| Crystal | Symmetry | System | Method | Remark | Result |
|---|---|---|---|---|---|
| Al2NbRu4Ti | P4/mmm | - | GGA-PBE | - | volume per atom 14.5 A^3/atom |
| Ta6NbC7 | R-3m | - | SCAN | - | volume per atom 11.0 A^3/atom |
| spinel Sn3N4 | Fd-3m | - | PBE+D3 | doubtful: it includes the strain energy of another functional's geometry | ΔE (vs. P31c phase) -131.5 meV per atom |
| PtReS4 | P2/m | - | GGA-PBE | doubtful: it includes the strain energy of another functional's geometry | formation enthalpy -0.21 eV/atom |
| AlCu2GaSe4 | I-4 | under uniaxial strain of +3% in the [100] direction, other dimensions fixed | GGA-PBE | - | electron band mass 0.07 m_0 |
| MoSi6W2 | C222 | +1.6% equibiaxial strain in (100), other strain components zero | PET-MAD-S 1.6 (machine-learned potential) | - | E(ε) − E(0) 9.988 meV per atom; average of the two in-plane principal stresses (tension taken as positive) 7.397 GPa |
| ordered Ta0.5Nb0.5P | Imm2 | +1% (100) biaxial strain | PET-OMat-S+D3(BJ) (machine-learned potential) | without LO-TO splitting | highest Γ-point phonon frequency 393 1/cm |
| spinel MgGa2O4 | Fd-3m | at 1.5 GPa | GGA-PBEsol | - | volume per atom 10.4 A^3/atom |